Calculated properties

Within r2SCAN+rVV10, the short-circuited TiN(111)/wz-Al₀.₆₇Sc₀.₃₃N(0001)/TiN(111) heterostructure with each electrode terminated by its Ti plane (8 cation planes thick, ordered alloy with zigzag chains of the rarer cation, rock-salt TiN strained to fit the film, abrupt single-domain model, polarized from bottom to top, with one N vacancy in the outermost layer at the bottom interface, one per 55 Å², neutral cell) (remark: not checked against measurements; the electrode is strained by up to 5.6%) is found to have a distance between the vacant site and its nearest Ti neighbour in the relaxed structure of 2.22 Å, a distance between the vacant site and its nearest Sc neighbour in the relaxed structure of 2.03 Å, a distance between the vacant site and its nearest N neighbour in the relaxed structure of 2.82 Å and a distance between the vacant site and its nearest Al neighbour in the relaxed structure of 1.75 Å.